- Zr3Ti2Zn3 in Immm: r2SCAN EFG V<sub>zz</sub> (Ti) 1.22 ×10²¹ V/m², Ti-site field-gradient asymmetry parameter 0.40, absolute value of eQV_zz/h at the titanium nucleus 7.30 MHz, highest-frequency Ti NQR line 1.54 MHz